At the r2SCAN+rVV10 level, monoclinic TlF3·H2O [Cm] shows a density of 6.13 g/cm³, an energy above competing phases of 15 meV/atom and a cohesive energy of 3.42 eV/atom.
At the r2SCAN level, rhombohedral Pt2Ti4C3 [R-3m] shows a density of 9.42 g/cm³, a cohesive energy of 6.79 eV/atom and a states at Fermi level of 0.338 per eV per atom.
At the r2SCAN+U level, monoclinic GaNi3Bi7SiO24 [P2/c] shows a density of 8.14 g/cm³, an energy above competing phases of 78 meV/atom and a states at Fermi level of 0.03 per eV per atom.
According to r2SCAN+rVV10, ZnBe3Se4 [I-42m] has a density of 4.61 g/cm³, an energy above competing phases of 13 meV/atom and a cohesive energy of 3.91 eV/atom.
According to r2SCAN+rVV10, SiTeS [P21/c] has a density of 3.57 g/cm³, an energy above competing phases of 28 meV/atom and a cohesive energy of 3.86 eV/atom.
At the r2SCAN+D4 level, triclinic HfLu2S5 [P-1] shows a density of 6.07 g/cm³ and an energy above competing phases of 24 meV/atom.
According to r2SCAN, orthorhombic Ga2NiY [Cmcm] has a density of 6.96 g/cm³, an energy above competing phases of 14 meV/atom, a cohesive energy of 4.31 eV/atom and a states at Fermi level of 0.36 per eV per atom.
According to r2SCAN, Cu2BeSiS4 [I-42m] has a density of 3.66 g/cm³, an energy above competing phases of 35 meV/atom and a cohesive energy of 4.21 eV/atom.
According to r2SCAN+rVV10, monoclinic Cu2SiSe3 [Cc] has a density of 5.32 g/cm³, an energy above competing phases of 17 meV/atom and a cohesive energy of 3.87 eV/atom. Measurements on it find a density of 5.15 g/cm³ (β, monoclinic).
According to r2SCAN, rhombohedral AcKN2H2 [R-3m] has a density of 5.23 g/cm³, an energy above competing phases of -17 meV/atom and a cohesive energy of 3.83 eV/atom.
According to r2SCAN+rVV10, BaCdSiTe4 [P4/nbm] has a density of 4.98 g/cm³, an energy above competing phases of 20 meV/atom and a cohesive energy of 3.43 eV/atom.
At the r2SCAN level, triclinic WNb11RhBi3O36 [P1] shows a density of 6.18 g/cm³, an energy above competing phases of 47 meV/atom and a cohesive energy of 6.23 eV/atom.
According to r2SCAN, triclinic MoSc23Se24S24 [P1] has a density of 4.08 g/cm³, an energy above competing phases of 91 meV/atom and a cohesive energy of 4.83 eV/atom.
According to r2SCAN, triclinic Ag32Cu15Ge2O64P15 [P1] has a density of 6.09 g/cm³, an energy above competing phases of 94 meV/atom and a cohesive energy of 4.28 eV/atom.
According to r2SCAN, orthorhombic Ga2Mn5N [Cmmm] has a density of 6.87 g/cm³, a cohesive energy of 3.63 eV/atom and a states at Fermi level of 0.352 per eV per atom.
According to r2SCAN+rVV10, orthorhombic Ag [Pmm2] (no spin) has a density of 10.21 g/cm³, a cohesive energy of 3.11 eV/atom and a states at Fermi level of 0.249 per eV per atom. When Ag (Fm-3m) is measured, the density is 10.49 g/cm³ (at STP) and the cohesive energy is 284 kJ/mol (heat of sublimation).
According to r2SCAN, cubic Hf8C3N5 [Im-3m] (no spin) has a density of 13.33 g/cm³, a cohesive energy of 7.76 eV/atom and a states at Fermi level of 0.204 per eV per atom.
At the r2SCAN+rVV10 level, trigonal Bi2ScTh2Se [P-3m1] shows a density of 9.67 g/cm³, an energy above competing phases of 24 meV/atom, a cohesive energy of 5.23 eV/atom and a states at Fermi level of 0.74 per eV per atom.
According to r2SCAN, tetragonal Gd5Sr2As3Te4 [I4/mmm] has a density of 6.71 g/cm³, an energy above competing phases of 104 meV/atom, a cohesive energy of 4.68 eV/atom and a states at Fermi level of 0.25 per eV per atom.
According to r2SCAN+rVV10, K2Ba5F12 [R-3m] has a density of 4.32 g/cm³, an energy above competing phases of 30 meV/atom and a cohesive energy of 5.17 eV/atom.
At the r2SCAN level, rhombohedral GaLuF6 [R-3] shows a density of 5.15 g/cm³, an energy above competing phases of 27 meV/atom and a cohesive energy of 5.18 eV/atom.
At the r2SCAN level, hexagonal InNaN [P63/mmc] shows a density of 4.32 g/cm³, an energy above competing phases of 146 meV/atom, a cohesive energy of 2.80 eV/atom and a states at Fermi level of 0.24 per eV per atom.
At the r2SCAN+rVV10 level, monoclinic MnPbF8 [C2/m] shows a density of 5.36 g/cm³, an energy above competing phases of 37 meV/atom and a cohesive energy of 3.69 eV/atom.
At the r2SCAN+rVV10 level, trigonal MoAs2Te2 [P3m1] shows a density of 6.44 g/cm³, an energy above competing phases of 9 meV/atom and a cohesive energy of 3.60 eV/atom.